DFT results

Calculations on the sodium erbium thulium selenide Na4Er3TmSe8 (space group R-3m) with r²SCAN+rVV10 yield an electron effective mass m* of 0.51 m_e.
Calculations on Ra2YMoO6 (space group Immm) with r²SCAN+U yield an electron effective mass m* of 0.92 m_e.
With r²SCAN, we obtain for the sodium yttrium uranium sulfide Na3Y2US6 (space group C2/m) an electron effective mass m* of 0.55 m_e.
With r²SCAN, we obtain for Ba3B2N4 (space group Immm) an electron effective mass m* of 1.10 m_e.